- PZT 50/50 (Pb2ZrTiO6) in #123, on the lattice of Ba2ZrTiO6: mBJ calculated E_g^dir 2.984 eV
- Ga4TeSe2S in R3m, -2.25% uniaxial strain along [11-20], other dimensions held: LDA (remark: doubtful: the gap is so narrow that the bands may be crossed or inverted) calculated E_g^dir 0.063 eV